DFT results

[r2SCAN+rVV10] bare θ-TaN(0001), ending in Ta, surface Ta atom (bonded to 3 N, and to F and Mo of the adsorbate; 0.1 Å above the adsorbate-free surface's top heavy atom) beside reacted MoF6 (split into F4Mo (on Ta) and 2 × F (on Ta)), coverage 1.12 per nm² (remark: the surface is metastable, as it has a lower form; other products may be lower): shortest bond length Ta-N = 2.23 Å, longest bond length Ta-N = 2.31 Å, bond length Ta-F (to the adsorbate) = 2.25 Å, bond length Ta-Mo (to the adsorbate) = 2.63 Å